Simulation summary

Q: What does PBEsol on HSE06 geometries give for zinc at the silicon position in beta-silicon nitride (charge -1, spin 1/2, about Cs symmetry, nucleus: Si with 4 N at 1.73 to 1.74 Å, 3.34 Å from the atom with the most spin, mean of 2 alike)?
A: The atomic spin population (Voronoi partitioning) is 0.001 electrons.

Q: What does DD-PBE0 on HSE06 geometries give for B on Si's site in HfSiO4 (I41/amd) (charge 0, spin 1/2, about Cs symmetry, nucleus: Hf with 8 O at 2.11 to 2.33 Å, 3.94 Å from the atom with the most spin)?
A: The atomic spin population (Voronoi partitioning) is 0.000 electrons.

Q: What does DFT-HSE06 give for Al on Si's site next to Ge on Si's site in α-quartz SiO2 (P3221) (charge 0, spin 1/2, about C1 symmetry, nucleus: Si with 4 O at 1.59 to 1.62 Å, 3.5 Å from the atom with the most spin) (remark: HSE06, which gave the structure, may spread the hole too far)?
A: The atomic spin population (Voronoi partitioning) is -0.001 electrons and the site-projected net spin of p character (PAW sphere) is -0.001 electrons.

Task: estimate the DD-PBE0 on HSE06 geometries result for a boron interstitial in monoclinic hafnium oxide (P21/c, monoclinic) (charge 0, spin 1/2, about C1 symmetry, nucleus: Hf with 7 O at 2.06 to 2.36 Å and 1 B at 2.39 Å, 2.39 Å from the atom with the most spin) (remark: this charge is never the stable one).
Answer: atomic spin population (Voronoi partitioning) -0.014 electrons

Task: estimate the r2SCAN on HSE06 geometries result for an oxygen vacancy in cubic yttrium oxide (Ia-3, cubic) (charge -1, spin 1/2, about C1 symmetry, nucleus: Y with 6 O at 2.24 to 2.38 Å, 3.9 Å from the atom with the most spin).
Answer: atomic spin population (Voronoi partitioning) 0.085 electrons

Q: What does DD-PBE0 on HSE06 geometries give for a ruthenium interstitial in silicon (charge 0, spin 1, about Td symmetry, nucleus: Si with 4 Si at 2.35 to 2.36 Å, 5.93 Å from the atom with the most spin, mean of 12 alike)?
A: The atomic spin population (Voronoi partitioning) is 0.006 electrons.

Q: What does r2SCAN on HSE06 geometries give for the hydrogen–aluminum complex (H_i–Al_Si) in 4H-silicon carbide (P63mc, hexagonal) (4H polytype, charge -1, spin 1/2, on the quasi-cubic site of Si, about Cs symmetry, nucleus: Si with 4 C at 1.85 to 1.90 Å, 3.89 Å from the atom with the most spin, mean of 2 alike) (remark: this charge is never the stable one)?
A: The atomic spin population (Voronoi partitioning) is 0.023 electrons.

Task: estimate the PBEsol on HSE06 geometries result for the vacancy–fluorine complex (V_Sn–F_O) in tetragonal rutile tin dioxide (charge -2, spin 1/2, about C1 symmetry, nucleus: Sn with 6 O at 2.06 to 2.08 Å, 3.57 Å from the atom with the most spin).
Answer: atomic spin population (Voronoi partitioning) -0.001 electrons

Task: estimate the DD-PBE0 on HSE06 geometries result for a hydrogen interstitial in baddeleyite (zirconia) (charge 0, spin 1/2, about C1 symmetry, nucleus: Zr with 7 O at 2.05 to 2.29 Å, 3.32 Å from the atom with the most spin) (remark: this charge is never the stable one).
Answer: atomic spin population (Voronoi partitioning) 0.053 electrons

Task: estimate the r2SCAN on HSE06 geometries result for copper at the hafnium position in HZO (Pc, monoclinic) (polar orthorhombic phase, Hf and Zr in alternate (001) planes, charge 0, spin 3/2, about C1 symmetry, nucleus: Hf with 7 O at 2.01 to 2.36 Å, 4.01 Å from the atom with the most spin) (remark: a lower, rearranged state exists).
Answer: atomic spin population (Voronoi partitioning) -0.010 electrons

Q: What does DD-PBE0 on HSE06 geometries give for Ge on Ga's site next to a vacancy of Ga in β-Ga2O3 (C2/m) (charge -1, spin 1/2, on the Ga site with 4 O at a mean 1.84 Å and the Ga site with 4 O at a mean 1.84 Å, about Cs symmetry, nucleus: Ga with 4 O at 1.83 to 1.87 Å, 4.14 Å from the atom with the most spin, mean of 2 alike) (remark: this charge is never the stable one)?
A: The atomic spin population (Voronoi partitioning) is 0.000 electrons.

Task: estimate the DFT-HSE06 result for copper at the titanium position in rutile titanium dioxide (P42/mnm, tetragonal) (charge 0, spin 3/2, about C1 symmetry, nucleus: Ti with 6 O at 1.88 to 2.10 Å, 3.49 Å from the atom with the most spin) (remark: a lower, rearranged state exists).
Answer: atomic spin population (Voronoi partitioning) 0.000 electrons and site-projected net spin of p character (PAW sphere) 0.001 electrons

Q: What does r2SCAN on HSE06 geometries give for Cu on C's site in C (Fd-3m) (charge -1, spin 1, about C2v symmetry, nucleus: C with 3 C at 1.47 to 1.50 Å and 1 Cu at 1.77 Å, 1.77 Å from the atom with the most spin, mean of 2 alike)?
A: The atomic spin population (Voronoi partitioning) is 0.128 electrons.

Task: estimate the PBEsol on HSE06 geometries result for the vacancy–silicon complex (V_Ga–Si_Ga) in gallium nitride (charge +1, spin 3/2, about C1 symmetry, nucleus: Si with 4 N at 1.71 to 1.81 Å, part of the defect, 5.15 Å from the atom with the most spin) (remark: a state with opposed spins is lower; the ground state is unsure).
Answer: atomic spin population (Voronoi partitioning) 0.003 electrons

Q: What does r2SCAN on HSE06 geometries give for iron at the silicon position in sinoite (disilicon dinitride oxide) (charge 0, spin 2, about C1 symmetry, nucleus: Si with 1 O at 1.62 Å and 3 N at 1.71 to 1.73 Å, 2.98 Å from the atom with the most spin)?
A: The atomic spin population (Voronoi partitioning) is 0.013 electrons.

Q: What does PBEsol on HSE06 geometries give for N on Al's site in wurtzite AlN (P63mc) (charge -3, spin 1/2, about C1 symmetry, nucleus: Al with 4 N at 1.81 to 1.90 Å, 2.89 Å from the atom with the most spin)?
A: The atomic spin population (Voronoi partitioning) is 0.021 electrons.